First-principles data

HgTlBr3 (Pm-3m, cubic) by LAK => N(E) within ~0.2 eV of E_F 0.135 states/eV per atom